cubic nickel germanide Ni$_{7}$Ge (Fm-3m) / r2SCAN+rVV10 / calculated bandgap 0.00 eV
trigonal barium strontium aluminum oxide BaSrAl$_{4}$O$_{8}$ (P-31m) / MACE-MPA-0 (machine-learned potential) / volume per atom 14.1 Å³/atom
monoclinic NaLiH$_{2}$S$_{2}$ (C2) / LDA / volume per atom 16.5 Å³/atom
orthorhombic TiPTe (Immm), lattice fixed to that of TiPSe / PBEsol (remark: without LO-TO splitting) / top zone-centre optical mode 446 cm-1
trigonal Pd-Cu-Sn compound Pd$_{2}$CuSn$_{2}$ (P-3m1) / HSE06 / calculated bandgap 0.00 eV
trigonal barium niobium tin oxide Ba$_{3}$NbSn$_{2}$O$_{9}$ (P-3m1) / r2SCAN / density of electronic states g(E) within roughly 0.4 eV on either side of the Fermi level 0.283 states/eV per atom
tetragonal barium lithium telluride BaLi$_{2}$Te$_{2}$ (I4/mmm) / TM / volume per atom 27.7 Å³/atom
ZrGe2S5Te (Cm) / HSE06 / harmonic average of the effective mass of holes over crystal directions 0.835 mₑ
cubic Zr-Cu-Zn compound ZrCu$_{2}$Zn (Fm-3m) / vdW-DF-C09 / density of electronic states g(E) within roughly 0.2 eV on either side of the Fermi level 0.326 states/eV per atom / average Fermi velocity 5.637 10⁵ m/s
monoclinic bismuth gallium oxide BiGaO$_{3}$ (Cm) / MACE-MPA-0 (machine-learned potential) / lowest zone-center optical phonon frequency (negative if imaginary) 74.41 cm-1
NiAs-type ScTe (P63/mmc), +1% biaxial strain in the (11-20) plane / LDA / volume per atom 24.2 Å³/atom
rhombohedral Li-La-Ag compound LiLaAg$_{2}$ (R-3m) / HSE06 (remark: without LO-TO splitting) / top zone-centre optical mode 341 cm-1
Si2Ge3C (Imm2), at 5 GPa / LDA (remark: without LO-TO splitting) / top zone-centre optical mode 686 cm-1
monoclinic barium strontium calcium sulfide BaSrCaS$_{3}$ (C2/m) / r2SCAN / formation energy from the elements -2.43 eV atom⁻¹
monoclinic PbZn$_{3}$Se$_{2}$Te$_{2}$ (Pm) / WC / calculated E$_{g}$ (direct) 1.261 eV
trigonal Sn2SSeTe2 (P3m1), +2% isotropic strain within the (0001) plane / r2SCAN+D3(BJ) / volume per atom 28.4 Å³/atom